Computed values

PET-MAD corrected by r2SCAN+rVV10, by classical dynamics run on Na3YBr6 (P-31c), element: Na, temperature: 600, vacancies: 2 finished: log₁₀ Dtr of Na (or upper bound) at 600 K for a vacancy fraction of 2% on its sublattice (classical MD, DFT-corrected potential) = -5.93 cm²/s, log Na-ion conductivity (or upper bound) at 600 K with 2% Na vacancies = -1.08 log₁₀ of S/cm
PET-OMat corrected by r2SCAN+rVV10, by classical dynamics run on Na5CaDy3Cl16 (P2), element: Na, temperature: 600, vacancies: 2 finished: log₁₀ Dtr of Na (or upper bound) at 600 K for a vacancy fraction of 2% on its sublattice (classical MD, DFT-corrected potential) = -5.30 cm²/s, log Na-ion conductivity (or upper bound) at 600 K with 2% Na vacancies = -0.76 log₁₀ of S/cm, Arrhenius activation energy of sodium diffusivity with 2% of sodium sites unoccupied from MD simulations using a DFT-corrected machine-learning potential = 0.32 eV
PET-MAD corrected by r2SCAN, by classical dynamics run on Na2LiAlF6 (P21/c) (remark: an upper limit) finished: log₁₀ Dtr of Na (or upper bound) at 600 K for a vacancy fraction of 2% on its sublattice (classical MD, DFT-corrected potential) = -7.89 cm²/s, log Na-ion conductivity (or upper bound) at 600 K with 2% Na vacancies = -3.15 log₁₀ of S/cm
PET-MAD corrected by r2SCAN, by classical dynamics run on Ti₇Li₂Na₆O₁₈ (C222₁, #20), element: Na, temperature: 600, vacancies: 2 finished: log₁₀ Dtr of Na (or upper bound) at 600 K for a vacancy fraction of 2% on its sublattice (classical MD, DFT-corrected potential) = -5.77 cm²/s, log Na-ion conductivity (or upper bound) at 600 K with 2% Na vacancies = -0.64 log₁₀ of S/cm, Arrhenius activation energy of sodium diffusivity with 2% of sodium sites unoccupied from MD simulations using a DFT-corrected machine-learning potential = 0.30 eV